Computed values

- 4H-silicon carbide (space group P6_3mc), Cu interstitial, 4H polytype, charge +1, no free-carrier scattering, 1e20 defects/cm³, averaged over directions: HSE06 (partly with r2SCAN force constants) + T-matrix and Boltzmann transport (remark: the same calculation in r2SCAN missed its lab check on dopants that give free carriers; the defect's scattering is probably a little low; from a small supercell, whose images affect the defect strongly) lattice thermal conductivity at 200 K 305 W/(m K), lattice thermal conductivity at 400 K 143 W/(m K), lattice thermal conductivity at 600 K 98.2 W/(m K)
- alpha-alumina, K incorporated on the Al sublattice, charge -2, K relaxed off the site, no free-carrier scattering, 1e20 defects/cm³, averaged over directions: HSE06 (partly with r2SCAN force constants) + T-matrix and Boltzmann transport (remark: the same calculation in r2SCAN missed its lab check on dopants that give free carriers; the defect's scattering is probably a little low) lattice thermal conductivity at 200 K 46.9 W/(m K), lattice thermal conductivity at 400 K 20.9 W/(m K), lattice thermal conductivity at 600 K 14.3 W/(m K)
- ZnInGaO4 (space group R3m), As on Zn's site, ordered model, charge +1, no free-carrier scattering, 1e20 defects/cm³, averaged over directions: r2SCAN + T-matrix and Boltzmann transport (remark: this method missed its lab check on dopants that give free carriers; the defect's scattering is probably a little low; the real, disordered material conducts heat much less well) lattice thermal conductivity at 200 K 26.9 W/(m K), lattice thermal conductivity at 400 K 13.2 W/(m K), lattice thermal conductivity at 600 K 8.94 W/(m K)
- C (space group Fd-3m), Ni on C's site, charge +1, 1 unpaired electron, no free-carrier scattering, 1e20 defects/cm³: r2SCAN + T-matrix and Boltzmann transport (remark: this method missed its lab check on dopants that give free carriers; leaves out scattering by the defect's spin or reorientation; rough, as its spin state depends on the k-points; rough, as a distortion around the defect is nearly unstable) lattice thermal conductivity at 200 K 226 W/(m K), lattice thermal conductivity at 400 K 337 W/(m K), lattice thermal conductivity at 600 K 339 W/(m K)
- α-Ga2O3 (space group R-3c), In on Ga's site, neutral, 1e20 defects/cm³, averaged over directions: r2SCAN + T-matrix and Boltzmann transport (remark: this method missed its lab check) lattice thermal conductivity at 200 K 25.8 W/(m K), lattice thermal conductivity at 400 K 11.3 W/(m K), lattice thermal conductivity at 600 K 7.35 W/(m K)
- β-silicon nitride (space group P6_3/m), Sb incorporated on the Si sublattice, charge -1, Sb relaxed off the site, like an interstitial beside a vacancy, no free-carrier scattering, 1e20 defects/cm³, averaged over directions: HSE06 (partly with r2SCAN force constants) + T-matrix and Boltzmann transport (remark: the same calculation in r2SCAN missed its lab check on dopants that give free carriers; the defect's scattering is probably a little low; this method makes the pure crystal's conductivity far too high) lattice thermal conductivity at 200 K 84.2 W/(m K), lattice thermal conductivity at 400 K 53.1 W/(m K), lattice thermal conductivity at 600 K 40.4 W/(m K)